RPBE predicts that ScRu3C (space group Pm-3m, cubic) has a length of lattice vector a of 4.0983 Å. Experimentally, it has a = 4.031 Å (filled Cu3Au type, slightly carbon-deficient ScRu3C1-x, in equilibrium with Ru and C).
LDA gives Al0.67Sc0.33N with 8.33% cation-site Ga doping in the layered-hexagonal (h-BN-type) phase, layers held planar (lattice-matched in plane to wurtzite (0001), biaxially strained by +3%, one SQS supercell (Al28Sc16Ga4N48)) (remark: not checked against measurements) a unit-cell dimension a of 3.345 Å and a lattice constant c of 4.328 Å.
RPBE gives Nb (space group Im-3m) a length of lattice vector a of 3.3295 Å. In experiments on Nb (Im-3m), a = 3.301 Å (bcc, 298 K).
LDA predicts that wurtzite ZnO with Ga on 8.33% of the cation sites and compensating vacancies on 4.17% of the cation sites (stress-free, one quasi-random Zn42Ga4O48 cell) (remark: not checked against measurements) has a unit-cell dimension a of 3.189 Å and a lattice constant c of 5.133 Å.
r2SCAN gives Pca2₁ ZrO2 with 6.25% Pr on cation sites, compensated by vacancies on 1.56% of O sites (zero external stress, random alloy modelled by one Zr30Pr2O63 SQS) (remark: not checked against measurements) a unit-cell dimension a of 5.313 Å, a b lattice parameter of 5.097 Å and a lattice constant c of 5.138 Å.
r2SCAN gives AlN with 16.7% cation-site Gd doping in the layered-hexagonal (h-BN-type) phase, layers held planar (lattice-matched in plane to wurtzite (0001), biaxially strained by +3%, one SQS supercell (Al40Gd8N48)) (remark: not checked against measurements) a unit-cell dimension a of 3.329 Å and a lattice constant c of 4.573 Å.
LDA predicts that wurtzite-type AlN with calcium substituted on 8.33% and zirconium on 8.33% of the cation sites (zero external stress, random alloy modelled by one Al40Ca4Zr4N48 SQS) (remark: not checked against measurements) has a unit-cell dimension a of 3.189 Å and a lattice constant c of 5.003 Å.
LDA predicts that AlN with 33.3% cation-site Sc doping in the layered-hexagonal (h-BN-type) phase, layers held planar (lattice-matched in plane to wurtzite (0001), biaxially strained by 0%, one SQS supercell (Al32Sc16N48)) (remark: not checked against measurements) has a unit-cell dimension a of 3.246 Å and a lattice constant c of 4.406 Å.
r2SCAN+rVV10 gives layered hexagonal (held flat) GaN with Zn on 25% of the cation sites and Zr on 25% of the cation sites (stress-free, one quasi-random Ga24Zn12Zr12N48 cell) (remark: not checked against measurements) a unit-cell dimension a of 3.447 Å and a lattice constant c of 4.685 Å.
r2SCAN+rVV10 gives Pca2₁ HfO2 with 6.25% Sr on cation sites, compensated by vacancies on 3.12% of O sites ((001) layer biaxially strained by -2%, one Hf30Sr2O62 quasirandom cell, no configurational averaging) (remark: not checked against measurements) a unit-cell dimension a of 5.153 Å, a b lattice parameter of 4.921 Å and a lattice constant c of 5.163 Å.
LDA gives (In, F) co-substituted perovskite SrTiO3 (1 In on Ti sites and 1 F on O sites per 4 formula units) (lowest-energy configuration found, zero stress, space group P1, pseudocubic axes with a ≤ b ≤ c) (remark: not checked against measurements) a length of lattice vector a of 3.870 Å, a b-axis lattice constant of 3.931 Å, a lattice parameter c of 3.944 Å, a V per formula unit of 60.00 Å³, a mean interoctahedral B–X–B bond angle of 164.6 degrees and a maximum angular distortion of the unit cell from 90° of 0.3 degrees.
LDA gives perovskite-type SrTiO3 in which calcium replaces 4 of the strontium atoms in 8 formula units ((110)-oriented film, +2% biaxial epitaxial strain, one SQS supercell, P1 symmetry, apc ≤ bpc) (remark: not checked against measurements; for one orientation of the dopants) a length of lattice vector a of 3.808 Å, a b-axis lattice constant of 3.867 Å, a lattice parameter c of 3.899 Å and a V per formula unit of 57.39 Å³.
r2SCAN predicts that Pca2₁ Hf0.5Zr0.5O2 with 3.12% Sr on cation sites, compensated by vacancies on 1.56% of O sites ((111) layer biaxially strained by +1%, one Zr16Hf15SrO63 quasirandom cell, no configurational averaging) (remark: not checked against measurements) has a unit-cell dimension a of 5.299 Å, a b lattice parameter of 5.080 Å and a lattice constant c of 5.118 Å.
PBEsol predicts that Sc-doped rocksalt AlN with 4.17% of the cation sites substituted (zero external stress, random alloy modelled by one Al46Sc2N48 SQS) has a unit-cell dimension a of 4.068 Å.
r2SCAN predicts that antiperovskite Ti3InC (space group Pm-3m) has a length of lattice vector a of 4.232 Å. Experiment gives it a = 4.207 Å (perovskite, carbon content approximate).
LDA gives polar orthorhombic (Pca21) HfO2 with Co on 3.12% of the cation sites and compensating vacancies on 1.56% of the O sites (stress-free, one quasi-random Hf31CoO63 cell) (remark: not checked against measurements) a unit-cell dimension a of 5.174 Å, a b lattice parameter of 4.973 Å and a lattice constant c of 5.006 Å.